{"formula": "ZrPt2Si2", "sg": "P4/nmm, #129", "case": "Zr_i⁰, cell size N_atoms = 40", "xc": "HSE", "electronic density of states near the Fermi level (within about 0.4 eV) [states/eV per atom]": 0.311}
{"formula": "ScMo2In4", "sg": "I4/mmm", "xc": "SCAN", "electronic density of states near the Fermi level (within about 0.4 eV) [states/eV per atom]": 0.549}
{"formula": "PtNi3Ge2", "sg": "P4mm, #99", "case": "Ga_Ge (next to 5 Ni and 4 Pt), with 12.5% gallium", "xc": "GGA-PBEsol", "electronic density of states near the Fermi level (within about 0.4 eV) [states/eV per atom]": 0.279}
{"formula": "Pd3Ni4Ge4", "sg": "Imm2, #44", "case": "Al_Ge (9-fold site), site fraction 1/12", "xc": "rev-vdW-DF2", "electronic density of states near the Fermi level (within about 0.4 eV) [states/eV per atom]": 0.444}
{"formula": "WIr2In", "sg": "P4/mmm", "case": "Ag substituting for In, 1 in 8", "xc": "GGA-PBEsol", "electronic density of states near the Fermi level (within about 0.4 eV) [states/eV per atom]": 0.484}
{"formula": "Au2Ag8In", "sg": "C2/m, #12", "xc": "SOGGA", "electronic density of states near the Fermi level (within about 0.4 eV) [states/eV per atom]": 0.276}
{"formula": "Mg2Rh5GaB2", "sg": "P4/mbm, #127", "case": "Cl_B, site fraction 1/8", "xc": "GGA-PBEsol", "electronic density of states near the Fermi level (within about 0.4 eV) [states/eV per atom]": 0.303}
{"formula": "Y3Ta6ON11", "sg": "Amm2, #38", "case": "near pair", "xc": "LDA", "electronic density of states near the Fermi level (within about 0.4 eV) [states/eV per atom]": 0.196}
{"formula": "Ta6Mo2W3Co", "sg": "Immm, #71", "xc": "r²SCAN", "electronic density of states near the Fermi level (within about 0.4 eV) [states/eV per atom]": 0.609, "isotropic shear modulus μ (Hill approximation) [GPa]": 100.7, "Hill-averaged Young's modulus [GPa]": 265.8, "enthalpy of mixing ΔH_mix from the Immm end members Ta6Mo5Co and Ta6W5Co [meV per atom]": 7.558, "Poisson's ratio (Hill)": 0.320, "longitudinal wave velocity of the polycrystalline aggregate [km/s]": 4.879}
{"formula": "Ti2IrPtCu2Al2", "sg": "P-4m2, #115", "case": "V_Cu⁰ (site 1 of 2), cell size N_atoms = 32", "xc": "r²SCAN", "electronic density of states near the Fermi level (within about 0.4 eV) [states/eV per atom]": 0.546}
{"formula": "Ta8CrCo15", "sg": "R-3m, #166", "xc": "MGGAC", "electronic density of states near the Fermi level (within about 0.4 eV) [states/eV per atom]": 0.872, "spin polarization near the Fermi level [%]": 20.99}
{"formula": "Zr6PtPd", "sg": "Pm-3, #200", "xc": "HISS", "electronic density of states near the Fermi level (within about 0.4 eV) [states/eV per atom]": 0.783}